DFT (r2SCAN) predicts that V2SiO5 (Fddd, No. 70) (start: r²SCAN) has an Eg (r2SCAN starting point of G0W0) of 0.74 eV. r2SCAN+rVV10 gives YAlC (Cmcm, No. 63) a ΔEf of -0.52 eV atom⁻¹. r2SCAN+rVV10 gives ScPtSi (Pnma, No. 62) a calculated E_gap of 0.00 eV. r2SCAN+rVV10 gives Rb2PdF5 (P4/mmm) a volume per atom of 18.6 Å³ per atom. r2SCAN+rVV10 predicts that a V_Ag^{×} center in Ag3GeS4 (I-42m, No. 121) has a total magnetic moment difference (cell with one vacancy minus perfect cell) of 0.00 μB. DFT-r2SCAN predicts that the (010) surface of fergusonite LuNbO4 (C2/c) has a γ_surf of 0.81 J m-2. HSE06+D3 gives Ga2SeS (P-3m1, No. 164) a magnetic moment per atom of 0.00 μB per atom. r2SCAN+rVV10 gives ZrHg (P4/mmm) a bulk elastic modulus of 115 GPa. DFT-r2SCAN predicts that Cu3(AsO4)2(001) (P-1, No. 2) has a γ_surf of 0.56 J m-2. DFT-HSE06 gives chalcopyrite AgAlSe2 (I-42d, No. 122) (wavelength: 589) a n(589 nm, HSE06) of 2.53 and a birefringence Δn (λ = 589 nm, HSE06 bands) of 0.038. DFT-r2SCAN gives BiIrO4 (C2/c) a calculated E_gap of 0.00 eV. DFT-r2SCAN predicts that Li2GeF6(01-11) (P321, No. 150) has a γ_surf of 0.45 J m-2. an optimally tuned hybrid (PBE-based) gives Cs3GaO3 (C2/m, No. 12) a tuned fraction of short-range exact exchange of 24.3 % and a Wannier spread Ω of the orbital used for tuning of 2.22 Å². DFT-r2SCAN gives TbNiGa4 (Cmcm, No. 63) a shear modulus G of 54 GPa and a Young's modulus (Y) of 136 GPa. DFT-r2SCAN gives Pt3Sn2 (Cmcm, No. 63) a magnetic moment per atom of 0.00 μB per atom. DFT-r2SCAN predicts that Sc6S5 (C2/m, No. 12) has a γ (most stable face and termination) of 0.70 J m-2 and a Φ (lowest-energy face, lowest-energy termination) of 2.80 eV.